Ca3In2As4 [Pnnm] by r2SCAN + spin-orbit coupling (remark: The undoped crystal's own electrons and holes change the coefficient by 10 μV/K or more up to 10¹⁸ per cm³ at 900 K, and the second set's often at heavier doping and lower temperature too. Those values hang on the gap, and on giving electrons and holes the same relaxation time. r2SCAN usually makes a gap too narrow. HSE06 gives these bands a gap of 0.82 eV) → intrinsic carrier conc. (T = 300 K) 9.9e+12 per cm³, intrinsic carrier conc. (T = 600 K) 1.9e+16 per cm³, intrinsic carrier conc. (T = 900 K) 4.4e+17 per cm³
Cd₂Ge₂AsP₃ [C2] by r2SCAN + spin-orbit coupling (remark: The undoped crystal's own electrons and holes change the coefficient by 10 μV/K or more up to 10¹⁸ per cm³ at 900 K, and the second set's often at heavier doping and lower temperature too. Those values hang on the gap, and on giving electrons and holes the same relaxation time. r2SCAN usually makes a gap too narrow. HSE06 gives these bands a gap of 1.34 eV) → intrinsic carrier conc. (T = 600 K) 8.2e+14 per cm³, intrinsic carrier conc. (T = 900 K) 4.7e+16 per cm³
MoN2 [P-6m2] by HSE06 + spin-orbit coupling → intrinsic carrier conc. (T = 600 K) 4.2e+14 per cm³, intrinsic carrier conc. (T = 900 K) 3.8e+16 per cm³
MgGeSe₂ [P-3m1] by r2SCAN + spin-orbit coupling (remark: The undoped crystal's own electrons and holes change the coefficient by 10 μV/K or more up to 10¹⁸ per cm³ at 900 K, and the second set's often at heavier doping and lower temperature too. Those values hang on the gap, and on giving electrons and holes the same relaxation time. r2SCAN usually makes a gap too narrow. HSE06 gives these bands a gap of 1.33 eV) → intrinsic carrier conc. (T = 600 K) 7.8e+14 per cm³, intrinsic carrier conc. (T = 900 K) 7e+16 per cm³